Calculated properties

Calculations on the (110) surface of bcc tantalum with DFT (r2SCAN) yield a WF of 4.8 eV. In the lab, the (110) surface of Ta (Im-3m) shows a work function of 4.8 eV (single crystal, (110) face, linear temperature fit extrapolated to 0 K, thermionic emission).
Calculations on the (11-20) surface of Ti3Te4 (space group P63/m, hexagonal) with DFT (r2SCAN) yield a WF of 4.7 eV.
Calculations on the (10-15) surface of hexagonal Mg2Ni (space group P6222) (no spin) with DFT (r2SCAN) yield a WF of 3.8 eV.
With DFT (r2SCAN), we obtain for the (112) surface of Mn5Co2 (space group C2/m, monoclinic) a WF of 4.6 eV.
Calculations on the (111) surface of TiV5 (space group P-1, triclinic) with DFT (r2SCAN) yield a WF of 3.9 eV.
With DFT (r2SCAN), we obtain for the (021) surface of Au2ZrAl (space group Pmmn, orthorhombic) a WF of 4.1 eV.
With DFT (r2SCAN), we obtain for the (110) surface of La3Ni2B2N3 (space group I4/mmm) (no spin) a WF of 2.5 eV.
Calculations on the (210) surface of V3Zn2N (space group P4132, cubic) with DFT (r2SCAN) yield a WF of 4.0 eV.